{"formula": "rhombohedral Sn₂KN₂", "sg": "#166", "xc": "r²SCAN+rVV10", "magnetic moment [Bohr magnetons per atom]": 0.0}
{"formula": "monoclinic GaAg₂Cs₃S₄", "sg": "#14", "xc": "r²SCAN+rVV10", "mean atomic volume [Å^3/atom]": 33}
{"formula": "monoclinic MgSiBP₃", "sg": "#9", "xc": "r²SCAN", "shear modulus of elasticity [GPa]": 56, "E-modulus [GPa]": 142}
{"formula": "WS2", "sg": "P63/mmc", "xc": "r²SCAN with independent particles and HSE06's gap", "polarization-dependent absorption edge shift [eV]": 0.57, "independent-particle electronic dielectric constant": 11.46, "theoretical maximum solar cell efficiency for a film 500 nm thick [%]": 6.4, "linear absorption coefficient at a wavelength of 589 nm [per μm]": 0.00, "expt.": "WS2 (3R, R3m): electronic permittivity = 6.8 (along c, from reflectance at 0.83 um, at liquid-nitrogen temperature)"}
{"formula": "cubic Cd₃Ag", "sg": "#221", "xc": "r²SCAN", "net transport spin polarization along the majority-spin direction [%]": 0.00, "smallest unscreened plasma frequency for any polarisation direction [eV]": 9.03, "largest principal plasma frequency [eV]": 9.03, "ρλ [10⁻¹⁶ Ω m²]": 9.0, "ρ × λ (best axis) [10⁻¹⁶ Ω m²]": 9.0, "product of bulk resistivity and mean free path along the least favourable axis [10⁻¹⁶ Ω m²]": 9.0}
{"formula": "monoclinic GaK₇As₂", "sg": "#12", "xc": "r²SCAN", "mean atomic volume [Å^3/atom]": 53}
{"formula": "GeClF", "sg": "Pnma", "xc": "r²SCAN", "magnetic moment [Bohr magnetons per atom]": 0.0}
{"formula": "monoclinic AlLaSrO₄", "sg": "#14", "case": "(010) facet", "xc": "r²SCAN", "specific surface energy [J/m^2]": 1.2}
{"formula": "ThCr2Si2-type Co₂LaSi₂", "xc": "r²SCAN", "formation energy [eV per atom]": -0.7}
{"formula": "In3GaS4", "sg": "Pm", "xc": "r²SCAN", "shear modulus of elasticity [GPa]": 20, "E-modulus [GPa]": 48}
{"formula": "orthorhombic PdSiSe", "sg": "#29", "case": "temperature: 900, bands: hse06, carriers: holes, doping: 19", "xc": "strained cells' stresses (r²SCAN+rVV10)", "longitudinal elastic stiffness given to AMSET [GPa]": 205}
{"formula": "hexagonal MgSi₁₂C₁₂", "sg": "#187", "xc": "r²SCAN", "formation energy [eV per atom]": -0.2}
{"formula": "monoclinic Ge₅P₁₂Se₅", "sg": "#6", "xc": "a switching path (energies and Berry phases in r²SCAN+rVV10)", "intrinsic coercive electric field Ec [MV/cm]": 15.7}
{"formula": "monoclinic ordered Sn₀.₅Ge₀.₅Te", "sg": "#8", "case": "wavelength: 2000", "xc": "HSE06 with independent particles", "α_HSE06(2000 nm) [per μm]": 0, "independent-particle optical dielectric constant from the HSE06 band structure": 30.94}
{"formula": "rhombohedral Bi₆SnPbLiNa", "sg": "#160", "xc": "r²SCAN, intrinsic part, bands filled at 300 K", "intrinsic spin Hall conductivity calculated with r²SCAN [ħ/e S/cm]": 765, "σSH (r2SCAN, spin ∥ spin current) [ħ/e S/cm]": 160}
{"formula": "monoclinic Ga₂La₂PbBaO₈", "sg": "#10", "xc": "HSE", "calculated band-gap energy [eV]": 3.6}
{"formula": "monoclinic Ni₂CuO₃", "sg": "#12", "xc": "r²SCAN+U+rVV10", "mass density [g cm⁻³]": 6.83, "E_compound − E_competing phases [meV per atom]": 16}
{"formula": "rhombohedral Ti₃MgN₄", "sg": "#166", "case": "spin-orbit: if heavy", "xc": "phonons alone in r²SCAN, at 300 K", "phonon-limited electrical resistivity at 300 K (r2SCAN, including any spin-orbit correction) [μΩ-cm]": 65.50, "r2SCAN electron mean free path at 300 K, including any spin-orbit correction [nm]": 3.0}
{"formula": "orthorhombic GaCuSeS", "sg": "#24", "xc": "r²SCAN", "mass density [g cm⁻³]": 5.04, "E_compound − E_competing phases [meV per atom]": 8, "E_coh [eV per atom]": 3.69}
{"formula": "monoclinic Hf₅Ca₂O₁₂", "sg": "#5", "xc": "r²SCAN with independent particles and HSE06's gap, at long wavelengths", "Δn(ω→0) in the IPA": 0.118, "static refractive index in the independent-particle approximation": 1.97}
{"formula": "rhombohedral InHgAu", "sg": "#166", "xc": "r²SCAN", "bulk elastic modulus [GPa]": 64}
{"formula": "WIrGa", "sg": "F-43m", "case": "(211) surface", "xc": "r²SCAN", "specific surface energy [J/m^2]": 2.6}
{"formula": "Ta7MnFe8Sb7Te", "sg": "F-43m", "xc": "r²SCAN", "magnetic moment [Bohr magnetons per atom]": 0.1}
{"formula": "monoclinic AgCu₃P₈", "sg": "#4", "xc": "GGA-PBEsol", "magnetic moment [Bohr magnetons per atom]": 0.0}
{"formula": "Zr2O3", "sg": "P-4m2", "xc": "r²SCAN", "root-mean-square band velocity at EF [10⁵ m/s]": 3.69, "ωp,a [eV]": 2.26, "b-axis plasma energy ħω_p [eV]": 2.26, "ħω_p,c [eV]": 1.56}
{"formula": "rhombohedral Sc₅N₄", "sg": "#166", "xc": "r²SCAN", "mean atomic volume [Å^3/atom]": 13}
{"formula": "rhombohedral Fe₃Mn₃Si₂", "sg": "#160", "xc": "r²SCAN", "shear modulus of elasticity [GPa]": 44, "E-modulus [GPa]": 120}
{"formula": "orthorhombic PON", "sg": "#24", "xc": "r²SCAN", "mean atomic volume [Å^3/atom]": 12}
{"formula": "Ti2GaB2", "sg": "P-6m2", "case": "spin-orbit: if heavy", "xc": "r²SCAN", "r2SCAN square-wire resistivity ρ (w = 8 nm, T = 300 K, any SOC correction included) [μΩ-cm]": 24.9}
{"formula": "monoclinic CaSrNaGeN₃", "sg": "#12", "case": "gap: HSE06, wavelength: 193, period: 100, width: 30, height: 150", "xc": "Meep, on r²SCAN with the gap of HSE06", "ER of the wire-grid polarizer (WGP) at 193 nm [dB]": 62.6, "wire grid polarizer transmission (193 nm) [%]": 28}
{"formula": "monoclinic Mg₆NO₁₀H₇F₄", "sg": "#4", "xc": "r²SCAN+rVV10", "mass density [g cm⁻³]": 2.52, "E_compound − E_competing phases [meV per atom]": 40, "E_coh [eV per atom]": 4.45}
{"formula": "orthorhombic PtSiS", "sg": "#29", "xc": "r²SCAN", "Debye velocity vD [km/s]": 3.57, "maximum sound velocity over all directions [km/s]": 6.23, "min. single-crystal sound speed (all directions) [km/s]": 2.87, "polycrystalline acoustic impedance [MRayl]": 48.9, "κ_min (Cahill, 300 K) [W/m·K]": 0.93}